Calculated properties

Sc6NiRu2Ir3 (C2/m) (+1% uniaxial strain along [010]) was studied in DFT-r2SCAN (remark: without LO-TO splitting), where its highest Γ-point phonon frequency equals 289 cm⁻¹. Within rev-vdW-DF2, Ta4GeSn3 (Cmmm) (remark: doubtful: it includes the strain energy of another functional's geometry) is found to have a heat of formation of 0.22 eV/atom. Ca$_2$La$_2$Al$_3$GaSi$_4$ (Cm, No. 8) was studied in DFT-PBEsol, where its DOS near E$_F$ (about ±0.4 eV) equals 0.448 states/eV per atom, its G$_H$ equals 50.54 GPa, its Hill-averaged Young's modulus equals 121.5 GPa, its highest phonon frequency at q = 0 for the cell used in the calculation equals 455.1 cm⁻¹, its ΔE$_{mix}$ vs. P$\bar{3}$m1 CaLaAl$_2$Si$_2$ and P$\bar{3}$m1 CaLaGa$_2$Si$_2$ equals 1.217 meV atom⁻¹ and its ν$_{VRH}$ equals 0.202. Within TASK, RbZnP (P$\bar{6}$m2, No. 187) (remark: doubtful) is found to have a hole conductivity effective mass (directional harmonic mean) of 0.272 m₀. hafnium digermanide (Cmcm, No. 63) (-0.75% equibiaxial strain in (001)) was studied in DFT-PBEsol, where its frequency of the lowest Γ-point optical mode (negative values denote imaginary frequencies) equals 77.26 cm⁻¹. Ti6MoWCo4 (I4/mmm) was studied in HISS, where its cell volume per atom equals 13.7 Å³ per atom. TiPt$_5$P (P4/mmm, No. 123) was studied in DFT (LDA) (remark: doubtful: it includes the strain energy of another functional's geometry), where its heat of formation equals -0.69 eV/atom. SrCu$_2$O$_2$ (I4$_1$/amd, No. 141) (-1.6% [110] uniaxial strain) was studied in CHGNet 0.3.0 (machine-learned potential), where its cell volume per atom equals 14.9 Å³ per atom.